DFT results

We ran hybrid DFT (HSE06) on interstitial C near the interface of SiO2 on the polar faces of 4H-SiC (4.5 Å inside the a-SiO2 layer, measured from interface 2 with the C-face (000-1) of 4H-SiC, charge +2: bonded to 1 O + 1 Si, charge -2: bonded to 1 O + 2 Si) (remark: one site in one model; includes a wider rearrangement of the stack; this method missed its lab check) and found that its transition level above valence band of 4H-SiC (+1/0) is 0.46 eV, its transition level below conduction band of 4H-SiC (+1/0) is 2.67 eV, its transition level above valence band of amorphous SiO2 (+1/0) is 2.65 eV and its transition level below conduction band of amorphous SiO2 (+1/0) is 4.83 eV.